{"formula": "monoclinic Nb5TiC6", "sg": "C2/m", "case": "dilute Ge impurity", "xc": "r2SCAN", "Ge solution energy E_sol [eV]": 3.53, "heat of solution of germanium at its solubility limit [eV]": 3.53, "Ge-induced volume change per dopant atom [Å^3]": 1.7}
{"formula": "tetragonal ordered Hf0.8Zr0.2N", "sg": "I4/m", "case": "dilute Ge impurity", "xc": "r2SCAN", "Ge solution energy E_sol [eV]": 2.69, "heat of solution of germanium at its solubility limit [eV]": 3.34, "Ge-induced volume change per dopant atom [Å^3]": 15.6}
{"formula": "tetragonal Ti5Si4", "sg": "P41212", "case": "dilute Ge impurity", "xc": "r2SCAN", "Ge solution energy E_sol [eV]": -0.78, "heat of solution of germanium at its solubility limit [eV]": -0.01, "Ge-induced volume change per dopant atom [Å^3]": 1.9}
{"formula": "tetragonal ordered Hf0.5Zr0.5C", "sg": "P4/mmm", "case": "dilute Ge impurity", "xc": "r2SCAN", "Ge solution energy E_sol [eV]": 1.69, "heat of solution of germanium at its solubility limit [eV]": 2.80, "Ge-induced volume change per dopant atom [Å^3]": 13.3}
{"formula": "rhombohedral Ti5Al2N3", "sg": "R-3m", "case": "dilute Ge impurity", "xc": "r2SCAN", "Ge solution energy E_sol [eV]": -0.82, "heat of solution of germanium at its solubility limit [eV]": 0.23, "Ge-induced volume change per dopant atom [Å^3]": -2.6}
{"formula": "tetragonal FeV2B2", "sg": "P4/mbm", "case": "dilute Ge impurity", "xc": "r2SCAN", "Ge solution energy E_sol [eV]": 1.09, "heat of solution of germanium at its solubility limit [eV]": 1.64, "Ge-induced volume change per dopant atom [Å^3]": 2.5}
{"formula": "orthorhombic Ir3B2", "sg": "Fdd2", "case": "dilute Ge impurity", "xc": "r2SCAN", "Ge solution energy E_sol [eV]": 1.09, "heat of solution of germanium at its solubility limit [eV]": 1.76, "Ge-induced volume change per dopant atom [Å^3]": 1.0}
{"formula": "cubic Zr4BN3", "sg": "Pm-3m", "case": "dilute Ge impurity", "xc": "r2SCAN", "Ge solution energy E_sol [eV]": 1.65, "heat of solution of germanium at its solubility limit [eV]": 3.57, "Ge-induced volume change per dopant atom [Å^3]": 16.9}
{"formula": "rhombohedral ordered Hf0.5Ti0.5N", "sg": "R-3m", "case": "dilute Ge impurity", "xc": "r2SCAN", "Ge solution energy E_sol [eV]": 3.48, "heat of solution of germanium at its solubility limit [eV]": 3.54, "Ge-induced volume change per dopant atom [Å^3]": 14.9}
{"formula": "orthorhombic WTa3", "sg": "Immm", "case": "dilute Ge impurity", "xc": "r2SCAN", "Ge solution energy E_sol [eV]": -0.22, "heat of solution of germanium at its solubility limit [eV]": 1.08, "Ge-induced volume change per dopant atom [Å^3]": -0.6}
{"formula": "orthorhombic Ga3Co13", "sg": "Amm2", "case": "dilute Ge impurity", "xc": "r2SCAN", "Ge solution energy E_sol [eV]": -0.04, "heat of solution of germanium at its solubility limit [eV]": 0.17, "Ge-induced volume change per dopant atom [Å^3]": 0.2}
{"formula": "Co3N", "sg": "P6322", "case": "dilute Ge solute", "xc": "r2SCAN", "Ge solution energy E_sol [eV]": 1.52, "heat of solution of germanium at its solubility limit [eV]": 1.90, "Ge-induced volume change per dopant atom [Å^3]": 3.1}
{"formula": "Zr3Ru4Ga", "sg": "P4/mmm", "case": "dilute Ge solute", "xc": "r2SCAN", "Ge solution energy E_sol [eV]": -0.88, "heat of solution of germanium at its solubility limit [eV]": 0.28, "Ge-induced volume change per dopant atom [Å^3]": -8.3}
{"formula": "trigonal Ni2Co7", "sg": "P-31m", "case": "dilute Ge impurity", "xc": "r2SCAN", "Ge solution energy E_sol [eV]": -0.20, "heat of solution of germanium at its solubility limit [eV]": 0.52, "Ge-induced volume change per dopant atom [Å^3]": 2.1}
{"formula": "V5Co", "sg": "Cmmm", "case": "dilute Ge solute", "xc": "r2SCAN", "Ge solution energy E_sol [eV]": -1.12, "heat of solution of germanium at its solubility limit [eV]": 0.52, "Ge-induced volume change per dopant atom [Å^3]": 5.0}
{"formula": "W7Mo", "sg": "Im-3m", "case": "dilute Ge solute", "xc": "r2SCAN", "Ge solution energy E_sol [eV]": 0.93, "heat of solution of germanium at its solubility limit [eV]": 1.51, "Ge-induced volume change per dopant atom [Å^3]": -1.5}
{"formula": "monoclinic NiMgSi2", "sg": "P21/m", "case": "dilute Ge impurity", "xc": "r2SCAN", "Ge solution energy E_sol [eV]": 0.03, "heat of solution of germanium at its solubility limit [eV]": 0.53, "Ge-induced volume change per dopant atom [Å^3]": 2.3}